Crystal	Symmetry	Method	Result	observed
cobalt nickel silicide (CoNi3Si8)	Pm-3m	DFT-r2SCAN	density ρ 4.98 g/cm^3; energy relative to competing phases -18 meV atom⁻¹; cohesive energy of the solid 5.06 eV atom⁻¹; D(EF) 0.12 per eV per atom	-
barium copper oxide (BaCu3O4)	Cmmm	DFT-r2SCAN	density ρ 5.45 g/cm^3; energy relative to competing phases 11 meV atom⁻¹; cohesive energy of the solid 4.44 eV atom⁻¹	-
Tl6SnBr8	R-3	r²SCAN+rVV10	density ρ 6.31 g/cm^3; energy relative to competing phases 35 meV atom⁻¹; cohesive energy of the solid 2.87 eV atom⁻¹	-
LaPr3Co8Sb8	P4/mmm	DFT-r2SCAN	density ρ 8.22 g/cm^3; energy relative to competing phases 170 meV atom⁻¹; D(EF) 0.39 per eV per atom	-
Y2CTe	P63/mmc	DFT-r2SCAN	density ρ 5.87 g/cm^3; energy relative to competing phases -31 meV atom⁻¹; cohesive energy of the solid 5.62 eV atom⁻¹; D(EF) 0.09 per eV per atom	-
famatinite-type Cu3AsSe4	-	DFT-r2SCAN	density ρ 5.64 g/cm^3; energy relative to competing phases -8 meV atom⁻¹; cohesive energy of the solid 3.28 eV atom⁻¹; D(EF) 0.25 per eV per atom	density 5.61 g/cm³
Pd15PtSn4 intermetallic	P4/mmm	DFT-r2SCAN	density ρ 11.91 g/cm^3; energy relative to competing phases 14 meV atom⁻¹; cohesive energy of the solid 4.41 eV atom⁻¹; D(EF) 0.36 per eV per atom	-
PuFeSi2	Cmcm	DFT-r2SCAN	density ρ 8.73 g/cm^3; cohesive energy of the solid 4.83 eV atom⁻¹; D(EF) 0.485 per eV per atom	-